{"formula": "trigonal praseodymium oxyselenide (Pr2O2Se)", "sg": "#164", "xc": "HSE06", "remark": "4f levels left out", "theoretical Eg [eV]": 3.15}
{"formula": "Cu2WSe4", "sg": "I-42m", "xc": "perturbation theory (r2SCAN)", "ε_inf specified in the AMSET settings": 7.3}
{"formula": "MgHgS2", "sg": "P-4m2", "xc": "r2SCAN", "ion-clamped dielectric constant (r²SCAN)": 5.62}
{"formula": "tetragonal RuAl3", "sg": "#136", "xc": "Boltzmann equation in the hybrid HSE06", "off-diagonal share of the lattice thermal conductivity at 300 K in an HSE06 BTE calculation [%]": 3.11, "ratio of maximum to minimum directional lattice thermal conductivity at 300 K from the Boltzmann transport equation with HSE06": 1.29, "smallest principal value of the HSE06 BTE lattice thermal conductivity tensor at 300 K [W m⁻¹ K⁻¹]": 7.50, "average frequency-normalised phonon broadening at 300 K at the HSE06 level [%]": 1.2, "Tr(κph)/3 at 300 K at the HSE06 level [W m⁻¹ K⁻¹]": 8.93}
{"formula": "hexagonal La5Sb3", "sg": "#193", "xc": "r2SCAN", "density [g/cm^3]": 6.63, "formation energy with respect to competing phases [meV atom⁻¹]": 15, "E_coh [eV per atom]": 4.59, "DOS at the Fermi level [per eV per atom]": 0.80}
{"formula": "orthorhombic BaLaGaO4", "sg": "#36", "xc": "HSE06", "total magnetic moment per atom [μ_B/atom]": 0.00}
{"formula": "tetragonal Cu2BeSiTe4", "sg": "#82", "case": "temperature: 600, bands: hse06, carriers: holes, doping: 19", "xc": "derived from AMSET without the carriers' screening of phonons (r2SCAN's bands fitted to HSE06's, with spin-orbit coupling), and from the phonons' Boltzmann equation (r2SCAN+rVV10)", "peak p-type ZT at 600 K with the lattice thermal conductivity scaled from 300 K": 0.3}
{"formula": "tetragonal germanium disulphide (GeS2)", "sg": "#122", "xc": "r2SCAN", "elastic shear modulus [GPa]": 16, "tensile modulus [GPa]": 40, "measured": "GeS2 (amorphous): shear modulus 8.9 GPa, Young's modulus 20 GPa"}
{"formula": "cubic Pb2YSbO6", "sg": "#225", "xc": "r2SCAN", "density [g/cm^3]": 8.28, "formation energy with respect to competing phases [meV atom⁻¹]": 66, "E_coh [eV per atom]": 4.95}
{"formula": "monoclinic Tl2Mn3Te6(131) surface", "sg": "#12", "xc": "r2SCAN", "work function Φ [eV]": 4.91}
{"formula": "tetragonal CsCu4Se3", "sg": "#123", "xc": "G0W0 from r2SCAN", "excited-electron lifetime at 2 eV from one-shot GW [fs]": 9.3, "inelastic mean free path of electrons at 2 eV from one-shot GW [nm]": 4.3, "inelastic mean free path of electrons at 5 eV from one-shot GW [nm]": 1.3, "G0W0 quasiparticle lifetime of holes 2 eV below the Fermi level [fs]": 1.5, "hot-hole inelastic mean free path λh at 2 eV from one-shot GW [nm]": 0.1}
{"formula": "monoclinic Hg2TeO4", "sg": "#15", "xc": "HSE06", "theoretical Eg [eV]": 2.62}
{"formula": "monoclinic SrCaCoN2", "sg": "#12", "xc": "r2SCAN", "remark": "without scattering by spins", "r2SCAN phonon thermal conductivity in the a direction at 300 K from Boltzmann transport theory [W m⁻¹ K⁻¹]": 4.42, "κ_lat,b (300 K, BTE, r2SCAN) [W m⁻¹ K⁻¹]": 4.47, "phonon thermal conductivity along the c axis at 300 K from r2SCAN Boltzmann transport calculations [W m⁻¹ K⁻¹]": 4.08, "average lattice thermal conductivity κL at 300 K without isotope scattering (Boltzmann transport equation, r2SCAN) [W m⁻¹ K⁻¹]": 4.55, "lattice thermal conductivity along the most conductive direction at 300 K (BTE, r2SCAN) [W m⁻¹ K⁻¹]": 5.17}
{"formula": "orthorhombic Cs2Te3", "sg": "#62", "xc": "HSEsol", "total magnetic moment per atom [μ_B/atom]": 0.00}
{"formula": "hexagonal InGaSe3", "sg": "#169", "xc": "r2SCAN", "total magnetic moment per atom [μ_B/atom]": 0.00}
{"formula": "CaPbO3", "sg": "Pnma", "xc": "r2SCAN", "density [g/cm^3]": 7.17, "formation energy with respect to competing phases [meV atom⁻¹]": 17, "E_coh [eV per atom]": 4.63}